strontium copper germanide (SrCuGe) (P-6m2) | r²SCAN | line resistivity at 8 nm linewidth and 300 K (square cross-section, r2SCAN): 25.7 μΩ·cm
NiPt₂Zn₃Sn₃ intermetallic (I-4m2) | r²SCAN | calculated energy band gap: 0.00 eV
SrGaSi (P-6m2) | r²SCAN | mass per unit volume: 4.30 g/cm³ | decomposition energy (negative if stable): -4 meV per atom | energy of cohesion: 3.65 eV/atom | density of states at the Fermi energy: 0.32 per eV per atom
sodium copper tin arsenide (Na₂CuSn₁₄As₂) (F-43m) | r²SCAN | ΔEf: -0.04 eV/atom
rubidium strontium beryllium iodide (Rb₂SrBeI₆) (C2/c) | r²SCAN | mass per unit volume: 3.43 g/cm³ | decomposition energy (negative if stable): 40 meV per atom | energy of cohesion: 2.92 eV/atom
LuSbO₄ (I4₁/a) | r²SCAN | mh* along the heaviest direction: 15.29 m_0 | energy separation between the highest and second-highest valence bands at the VBM k-point: 0.04 eV | closest approach in energy of the next band to the lowest conduction band in the vicinity of the CBM: 2.34 eV | minimum energy spacing between the highest and second-highest valence bands near the band edge: 0.00 eV | splitting between the spin-up and spin-down conduction band minima: 0.00 eV | energy separation between the VBM and the opposite-spin valence band edge: 0.00 eV
sodium lithium magnesium antimonide (Na₂LiMg₃Sb₃) (P-6) | GGA-PBEsol | ΔEf: -0.51 eV/atom
NbSBr₃ (P6₃/m) | HSE | calculated energy band gap: 1.78 eV
calcium palladium carbide (Ca₂PdC₃) (P-3m1) | r²SCAN | ΔEf: -0.25 eV/atom
rhombohedral NiLaO₃ | GGA-PBEsol (remark: the magnetic order is undecided) | magnitude of the spin polarisation P at the Fermi energy: 21 % | energy of the lowest non-ferromagnetic order relative to the ferromagnetic state: 1 meV per magnetic atom
Ba2BiInS5 (Cmc21) | r²SCAN | r2SCAN-calculated ε_inf: 6.27
Sr₂GeSiC₆ (P-6m2) | r²SCAN | mean atomic volume: 15.1 Å³ per atom
Li₂PdPt intermetallic (Pnma) | r²SCAN+rVV10 | net magnetization: 0.00 μB/atom
magnesium zinc nitride (MgZn₂N₂) (P-3m1) | HSE | calculated direct gap Eg^dir: 1.46 eV | mass per unit volume: 5.56 g/cm³
WP₂H (R-3m) | HSE | calculated energy band gap: 0.91 eV
Ni₂PdBe₃ intermetallic (P4/mmm) | GGA-PBEsol | net magnetization: 0.00 μB/atom